{"compound": "bare Ru(0001) surface", "system": "reaction Ru(tmm)(CO)3 → Ru(tmm)(CO)2* + CO* (Ru(tmm)(CO)3 = tricarbonyl(trimethylenemethane)ruthenium) at a full inhibitor layer of phenol (bound by phenol → C6H5O* + ½ H2; 2.5 per nm²), slab cell with a surface area of 1.57 nm²", "method": "rev-vdW-DF2//r2SCAN+rVV10", "remark": "not checked against measurements; the inhibitors move aside, over an unknown barrier", "energy of the adsorbed products relative to the separated reactants [eV]": 0.01}
{"compound": "amorphous Al2O3 with 7.2 OH per nm² after RuCp2 chemisorption by O-H* + RuCp2 → O-Ru(C5H5)* + CpH", "system": "reaction Ru(C5H5)* + H2 → RuH* + CpH, slab cell with a surface area of 1.11 nm²", "method": "rev-vdW-DF2//r2SCAN+rVV10", "remark": "not checked against measurements; one patch of a glass that a learned potential made; the slab has a lower form", "energy of the adsorbed products relative to the separated reactants [eV]": 0.26, "reaction energy to the fully separated products, referenced to the separated reactants [eV]": 3.90, "energy of the separated products relative to the separated reactants, with surface annealing [eV]": 3.34, "E_des of the gaseous product [eV]": 3.65}
{"compound": "(001)-oriented monoclinic HfO2 with an aminated surface of 3.8 NH2 bridges and 3.8 OH bridges per nm²", "system": "MoO2Cl2 adsorbed, slab cell with a surface area of 1.06 nm²", "method": "r2SCAN+rVV10", "remark": "not checked against measurements; the slab has a lower form", "molecular adsorption energy (negative if bound) [eV]": -1.92}
{"compound": "amorphous SiO2 surface bearing 4.1 OH groups per nm²", "system": "reaction C4H7O2* + H2O → nPrCOOH + OH* at a full inhibitor layer of butanoic acid (bound by nPrCOOH + OH* → C4H7O2* + H2O; 3.4 per nm²), 1.45 nm² surface unit cell, gas-phase pressure of 10 Pa", "method": "transition-state theory on r2SCAN+rVV10", "remark": "this method missed its lab check on layers' densities and losses; one patch of a glass that a learned potential made; the slab has a lower form", "Arrhenius desorption energy E_des of the gaseous product, T = 250 °C [eV]": 1.07, "log10 of the prefactor of desorption of the gaseous product in s⁻¹ at 250 °C": 19.0, "250 °C desorption rate constant of the gaseous product, as log10(k/s⁻¹)": 8.8}